First-principles data

Pt$_3$CoO$_6$ (Cmmm, no. 65) by r2SCAN+U → mean spins with what they induce (Co) 3 μB
FeNb$_4$C$_2$ (Cmcm, no. 63) by r²SCAN → mean spins with what they induce (Fe) 1.71 μB
BaRu(BO3)2 (R-3c) by r²SCAN → mean spins with what they induce (Ru) 2 μB
CrIrO4 (Cmmm) by r²SCAN → mean spins with what they induce (Cr) 1.45 μB
NiAgS$_2$ (R$\bar{3}$m, no. 166) by r²SCAN → mean spins with what they induce (Ni) 0.93 μB
GaCu$_2$Zr$_2$ (Immm, no. 71) by r²SCAN → mean spins with what they induce (Zr) 0.54 μB
MnFeP$_2$O$_8$ (Pmn2$_1$, no. 31) by r2SCAN+U → mean spins with what they induce (Mn) 4 μB, mean spins with what they induce (Fe) 5 μB
ScMnTlS$_3$ (Cmcm, no. 63) by r²SCAN → mean spins with what they induce (Mn) 4.83 μB